Simulation summary

Formula & System & Method & Remark & Reaction energy from the separated reactants to the adsorbed products [eV] & Reaction energy between isolated reactants and isolated products [eV] & Desorption energy of the gaseous by-product [eV] \\
\hline
β-Si$_{3}$N$_{4}$(0001) with a mixed termination of Si-H at 6.0 nm⁻² and NH at 6.0 nm⁻² & reaction Si-H* + HfCl4 → Si-HfCl3* + HCl, slab cell with a surface area of 1.50 nm² & r2SCAN+rVV10 & not checked against measurements & 1.53 & 1.73 & 0.20 \\